{"formula": "ordered Zr0.25Ti0.75SSe", "case": "2D form", "xc": "rev-vdW-DF2", "vacuum work function [eV]": 5.6}
{"formula": "ordered Al0.75Ga0.25P0.75Sb0.25", "sg": "Amm2", "xc": "SevenNet-0 (machine-learned potential)", "K0 [GPa]": 78}
{"formula": "Ga2Al2NP3", "sg": "P3m1", "case": "neutral N-on-Al antisite (next to 4 P), 32-atom cell, from the pure elements", "xc": "MACE-MPA-0 (machine-learned potential)", "defect formation enthalpy ΔHf [eV]": 3.9}
{"formula": "YLaO2Te", "sg": "I4mm", "xc": "DFT-PBEsol", "elastic stiffness constant C13 [GPa]": 43.72, "elastic stiffness constant C33 [GPa]": 118.6, "elastic stiffness constant C44 [GPa]": 18.68, "Poisson's ratio from the Hill-averaged bulk and shear moduli": 0.303, "polycrystalline longitudinal sound velocity [km s⁻¹]": 4.460, "aggregate shear-wave velocity VS [km s⁻¹]": 2.371}